Crystal & Space group & Method & Result & lab value \\
\hline
ScTaO4 (scandium tantalate) & I-4m2 & MACE-MPA-0 (machine-learned potential) & lowest optical phonon at the zone centre (negative if imaginary) 93.37 cm⁻¹ & - \\
A15 Nb3Pb & Pm-3n & PBEsol & calculated band gap 0.00 eV & band gap 0 eV (A15, a metal, no gap) \\